Computed values

harmonic transition-state theory on optB88-vdW//rev-vdW-DF2 gives the surface step Si2H6* + I* → SiH3SiH2* + HI* on the Si-terminated Mo3Si(110) surface carrying 5.9 preadsorbed I per nm² (1.35 nm² cell) (remark: the same calculation in rev-vdW-DF2 missed its lab check on clean surfaces' barriers; it may split as it lands; the barrier may be too high, as the path starts above the reactants' lowest state; the layer rearranges into a higher form than its reference, and a lower one may exist) a log10(kf/s⁻¹) at 200 °C, per site at unit coverages of -3.8, a log10(kf/s⁻¹) at 300 °C, per site at unit coverages of -1.2 and a log10(kf/s⁻¹) at 400 °C, per site at unit coverages of 0.6.
HSE06//r2SCAN+rVV10 gives the removal of one surface atom as H2O(g) on hydroxylated α-Al2O3(1-102), with 4.1 terminal OH and 4.1 bridging OH per nm², after adsorbing 1.6 HF per nm² (1.22 nm² cell) (remark: not checked against measurements; an upper bound; the starting surface has a lower form) a minimum removal energy over the sites sampled, any ligands coming from the surface of 1.55 eV.
PW6B95-D3(BJ)//ωB97X-D3(BJ) predicts that the gas-phase ligand substitution of the iridium acetylacetonate complex Ir(acac)(CO)2 with GeH4 yielding IrH(CO)2 and GeH3OC(CH3)(CHC(CH3)(O)) (acac: acetylacetonate) (remark: not checked against measurements; the saddle lies below the separated products) has an enthalpy of the singlet transition state relative to the separated reactants at 298 K of 126.1 kJ mol⁻¹.
RPBE//rev-vdW-DF2 predicts that the reaction CoH(PF3)4(g) + 7/6 (CH3)2NNH2(g) → Co(s) + 4 PF3(g) + HCN(g) + 4/3 CH4(g) + 4/3 NH3(g) (remark: this method missed its lab check, putting depositions too far uphill) has a reaction energy without zero-point or thermal corrections of 0.07 eV, a reaction Gibbs energy at 200 °C with all gaseous species at partial pressures of 1 bar of -4.46 eV, a reaction Gibbs energy at 300 °C with all gaseous species at partial pressures of 1 bar of -5.32 eV and a reaction Gibbs energy at 400 °C with all gaseous species at partial pressures of 1 bar of -6.16 eV.
HSE06 gives a Sc substitutional on Hf (Sc_Hf) in zircon-type HfSiO4 (net spin 1 μB at charge 0 and 0 μB at charge -1) (remark: the same atoms are lower as another defect; such energies were too low in their lab check) an Eem^vert (e⁻ capture, initial q = 0) of 5.39 eV and an E_abs for hole photoemission to the valence band from q = 0 (vertical) of 1.85 eV.
HSE06 predicts that Fe on Y's site in cubic Y2O3 (Ia-3) (on the Y site with 6 O neighbours at a mean 2.28 Å, net spin 4 μB at charge -1 and 3 μB at charge -2, in a metastable form at charge -1) has a (−1/−2) defect level above the top of the valence band of 5.17 eV and a (−1/−2) defect level below the bottom of the conduction band of 0.49 eV.
HISS gives V_O + F near the interface of a-Al2O3 on a-SiO2 (0.5 Å into the amorphous SiO2 from interface 1) (remark: one site in one model; includes a wider rearrangement of the stack; not checked against measurements) a detachment energy of fluorine as a free atom, with the charge state staying at +1 of 7.40 eV, a F binding energy with EF at midgap of a-Al2O3 (free-atom reference, positive = bound) of 6.28 eV and an E_bind of F (isolated-atom reference, positive = stable against loss of the atom), EF at the amorphous Al2O3 CBM of 5.97 eV.
RPBE//rev-vdW-DF2 gives the reaction of adsorbed NiCl2 with adsorbed Al to form adsorbed AlCl and adsorbed NiCl on the Al-terminated (100) facet of NiAl (remark: this method puts whole depositions too far uphill) a reaction energy with each species adsorbed separately of -0.17 eV.
CCSD(T)//ωB97X-D3(BJ) predicts that the gas-phase dissociative ionization e⁻ + AsH2(NiPr2) → AsH2⁺ + NiPr2 + 2 e⁻ (remark: not checked against measurements) has a thermochemical threshold at 0 K of 11.53 eV.
r2SCAN+rVV10 predicts that a free-standing (001) slab of antipolar orthorhombic (Pbca) ZrO2 with 6 cation layers (indexed on a 10.1 × 5.3 × 5.1 Å cell, with 2 HF taken up on each face per 53 Å² cell) (remark: not checked against measurements) has an eff. coordination no., cation layer 1 from the surface, avg. of both faces of 5.6, an eff. coordination no., cation layer 2 from the surface, avg. of both faces of 6.8 and an eff. coordination no., cation layer 3 from the surface, avg. of both faces of 6.8.
PBEsol with a finer k-mesh on r2SCAN+rVV10 geometries gives a zero-bias junction of w-AlN(0001) with Ti-terminated TiN(111) on both sides (8 cation planes thick, rock-salt TiN strained to fit the film, abrupt single-domain model, with 2/3 N added for each outermost cation at its top interface, polarized away from the top interface) (remark: not checked against measurements; an electrode reconstructed; includes any change in the interface's reconstruction) a ΔE vs. the stoichiometric interface (ref. N2, 0 K, uncorrected) of 0.15 eV per N added.
r2SCAN molecular dynamics gives one impact of a neutral 25 eV Ne atom on p(2×2)-reconstructed clean Si(100) with buckled dimers (incident along the normal, aimed at a point 0.1 Å from the highest Si atom, on a line that passes 0.10 Å from Si at the top and 1.82 Å from Si 1.4 Å below the top, slab at 0 K) (remark: not checked against measurements; the slab is thin for this impact; not converged with the k-mesh; one trajectory, not a mean) a number of ruptured slab bonds left unhealed between the remaining atoms after relaxation of 10 and a newly formed bond count in the slab among the atoms that remain, after relaxation of 15.